Simulation summary

Formula, Symmetry, System, Method, Result
Al2Au, "Fm-3m, no. 225", "interstitial helium (He_i) diffusion, kick-out of Al by He, highest saddle point for 3D diffusion, He coordinated by 1 Al and 1 Au, host Al atoms displaced from their lattice sites", DFT-r2SCAN, vibrational quantum of He for the lower of two modes orthogonal to the reaction coordinate (rigid host) 53 meV; higher vibrational energy ħω of He perpendicular to the migration path (host atoms fixed) 77 meV
RuSi, "Pm-3m, no. 221", "He at a vacancy trap on the Si sublattice, He coordination: 8 Ru + 6 Si", DFT-r2SCAN, lowest of the three local vibrational mode energies of He (host atoms fixed) 64 meV; energy quantum of the second-highest of the three localised helium vibrations with the host held fixed 64 meV; ħω_max of the three He modes (fixed host) 64 meV